Simulation summary

At the r2SCAN level, NiSi2 (nickel disilicide) (Fm-3m) (fluorite lattice, pulled along [111], free to deform laterally and in shear) shows a length of the most stretched Si–Si bond at 0% tensile strain of 2.692 Å, a length of the most stretched Si–Si bond at 1% tensile strain of 2.707 Å, a length of the most stretched Si–Si bond at 2.5% tensile strain of 2.731 Å, a length of the most stretched Si–Si bond at 5% tensile strain of 2.779 Å, a length of the most stretched Si–Si bond at 7.5% tensile strain of 2.831 Å and a length of the most stretched Si–Si bond at 10% tensile strain of 2.891 Å.